DFT results

We ran PBEsol on r2SCAN geometries on interstitial Ta in amorphous Al2O3 (charge q = +2, EF − E_VBM = Eg/2, mean of the per-cell minimum-energy sites) (remark: not checked against measurements; a learned potential made the glass) and found that its solution energy with respect to elemental bulk Ta is 1.61 eV and its solution energy relative to a free Ta atom is -7.32 eV.
We ran r2SCAN+rVV10 on rescaled r2SCAN geometries on S trapped at a vacancy of Al in PtAl2 (Fm-3m) (S next to 4 Pt and 6 Al, including the vacancy's formation, S taken from S2 gas, removed Al referred to the pure element) (remark: not checked against measurements) and found that its energy of solution ΔE_sol (ZPE not included) is 0.76 eV and its solution energy including r2SCAN zero-point energy is 0.77 eV.
We ran optB86b-vdW on r2SCAN geometries on aluminum-site yttrium in CuAl2 (I4/mcm) (chemical-potential range limited by precipitation of the pure elements or by vacancies forming spontaneously, without other compounds as competing phases) (remark: not checked against measurements) and found that its solution energy of Y under Cu-rich conditions, relative to bulk Y is -0.93 eV and its solution energy of Y under Al-rich conditions, relative to bulk Y is -0.69 eV.
When an extra Ir atom in amorphous SiO2 of ordinary density, built by bond switching (charge 0, mean over cells' lowest sites) is calculated with r2SCAN (remark: not checked against measurements; the glass is a bond-switching model), the solution energy with respect to elemental bulk Ir is 4.68 eV and the solution energy relative to a free Ir atom is -2.43 eV.
We ran HSE06 on r2SCAN geometries on interstitial Ge in amorphous Ta2O5 (q = 0, average of the lowest-energy sites of the cells) (remark: not checked against measurements; a learned potential made the glass; the glass settled further in some cells) and found that its solution energy relative to a free Ge atom is -1.50 eV.
When molybdenum-site palladium in MoN (Pnma) is calculated with optB86b-vdW on r2SCAN geometries (remark: not checked against measurements; the perfect host can distort, which makes this less sure), the Pd impurity formation energy, referenced to bulk Pd and bulk Mo is 2.93 eV.
We ran optB86b-vdW on r2SCAN geometries on In on N's site in HfN (Fm-3m) (remark: not checked against measurements) and found that its solution energy of In relative to bulk In and N2 is 11.01 eV.
We ran PBEsol on rescaled r2SCAN geometries on interstitial B in TaN (P-62m) (most stable site, B taken from B2H6 with release of H2) (remark: not checked against measurements) and found that its energy of solution ΔE_sol (ZPE not included) is 3.36 eV and its solution energy including r2SCAN zero-point energy is 3.06 eV.
We ran r2SCAN on an extra W atom in fluorosilicate glass (SiOF) with 7% F (charge +2, Fermi level at mid-gap, mean over cells' lowest sites) (remark: not checked against measurements; the glass is a bond-switching model) and found that its solution energy with respect to elemental bulk W is 7.17 eV and its solution energy relative to a free W atom is -0.76 eV.
We ran r2SCAN+rVV10 on r2SCAN geometries on an isolated Mo atom dissolved in sp²-bonded a-BN (charge q = +2, EF − E_VBM = Eg/2, mean of the per-cell minimum-energy sites) (remark: not checked against measurements; the glass is a bond-switching model; the glass settled further in some cells) and found that its solution energy with respect to elemental bulk Mo is 3.07 eV and its solution energy relative to a free Mo atom is -2.91 eV.
We ran PBEsol on rescaled r2SCAN geometries on interstitial P in WC (P-6m2) (most stable site, P taken from P2 gas) (remark: not checked against measurements; the small cell strains the interstitial, raising its energy) and found that its energy of solution ΔE_sol (ZPE not included) is 4.72 eV and its solution energy including r2SCAN zero-point energy is 4.79 eV.
When niobium-site osmium in Nb2N (P-31m) is calculated with RPBE on r2SCAN geometries (remark: not checked against measurements), the Os impurity formation energy, referenced to bulk Os and bulk Nb is 2.56 eV.
We ran r2SCAN+rVV10 on rescaled r2SCAN geometries on sulfur in an interstitial position in RhAl (Pm-3m) (energetically preferred site, S with 2 Al and 4 Rh neighbors, referenced to S2 gas) (remark: not checked against measurements; the small cell strains the interstitial, raising its energy) and found that its energy of solution ΔE_sol (ZPE not included) is 5.06 eV and its solution energy including r2SCAN zero-point energy is 5.11 eV.
We ran r2SCAN+rVV10 on rescaled r2SCAN geometries on He at a vacancy trap on the O sublattice of RuO2 (P4_2/mnm) (He adjacent to 3 Ru and 1 O, E_f(vacancy) included, reference states: He gas for the solute, pure O for the removed atom) (remark: not checked against measurements; run without spin, though r2SCAN would give the crystal moments) and found that its energy of solution ΔE_sol (ZPE not included) is 4.85 eV.
We ran r2SCAN on oxygen-site indium in IrO2 (P4_2/mnm) (remark: not checked against measurements) and found that its solution energy of In relative to bulk In and O2 is 5.87 eV.
When aluminum-site sodium in Ti2AlN (P6_3/mmc) is calculated with RPBE on r2SCAN geometries (remark: not checked against measurements), the Na impurity formation energy, referenced to bulk Na and bulk Al is 3.01 eV.
We ran RPBE on r2SCAN geometries on nickel in an interstitial position in VN (P-6m2) (remark: not checked against measurements) and found that its Ni defect formation energy (reference: elemental bulk Ni) is 7.14 eV.
When C at a vacancy trap on the Al sublattice of TiAlN2 (I4_1/amd) (C in 1-fold N coordination, displaced host N, vacancy-formation cost included, C sourced from CH4 → H2 release, removed Al to elemental Al) is calculated with r2SCAN (remark: not checked against measurements; a site further from the vacancy may bind it more), the energy of solution ΔE_sol (ZPE not included) is 7.05 eV and the E_sol (with ZPE) is 6.52 eV.
We ran r2SCAN on V on Nb's site in NbSi2 (P6222) (remark: not checked against measurements) and found that its V impurity formation energy, referenced to bulk V and bulk Nb is 0.51 eV.
We ran r2SCAN on interstitial Ga in amorphous Ni60Nb40 (atom relaxed after insertion at the largest voids, unweighted mean over sites) (remark: not checked against measurements; a learned potential made the glass) and found that its solution energy with respect to elemental bulk Ga is -0.11 eV and its transition-state solution energy for the easiest hop, relative to bulk gallium is 1.08 eV.
When niobium-site tantalum in NbAl3 (I4/mmm) is calculated with RPBE on r2SCAN geometries (remark: not checked against measurements), the Ta impurity formation energy, referenced to bulk Ta and bulk Nb is 0.42 eV.
When Cl trapped at a vacancy of P in MoP (P-6m2) (Cl next to 6 Mo and 2 P, including the vacancy's formation, Cl taken from HCl with release of H2, removed P referred to the pure element) is calculated with r2SCAN+rVV10 on rescaled r2SCAN geometries (remark: not checked against measurements), the energy of solution ΔE_sol (ZPE not included) is 3.87 eV and the solution energy including r2SCAN zero-point energy is 3.88 eV.
When W on Zr's site in ZrC (Fm-3m) is calculated with RPBE on r2SCAN geometries (remark: not checked against measurements), the W impurity formation energy, referenced to bulk W and bulk Zr is 1.66 eV.
We ran PBEsol on r2SCAN geometries on silicon-site rhenium in TiSi2 (Cmcm) (lowest of the nonequivalent sites, elemental-reference or zero-vacancy-energy bounds for the rich limits, equilibrium with other compounds disregarded) (remark: not checked against measurements) and found that its solution energy of Re under Ti-rich conditions, relative to bulk Re is 0.48 eV and its solution energy of Re under Si-rich conditions, relative to bulk Re is 1.48 eV.